compound & system & method & remark & O 1s binding energy shift without final-state effects, relative to the O average in the defect-free film [eV] & initial-state O 1s core-level binding energy shift relative to the same atom in the defect-free structure [eV] \\
\hline
a-InGaZnO4 cooled at a rate of 270 × 10¹² K/s & O atom (bonded to 2 Ga and 2 Zn; 2.48 Å from the defect) at interstitial H (charge +1; as a hydroxyl; nearest metals Ga at 2.3 Å, Zn at 2.5 Å, Zn at 2.6 Å, Ga at 2.6 Å and Zn at 2.8 Å) & r²SCAN & not checked against measurements; a learned potential made the glass; includes a lasting rearrangement of the glass; without the cell's charged background, about 0.2 eV higher per unit of positive charge; with the core hole its sign may differ & 0.12 & 0.07 \\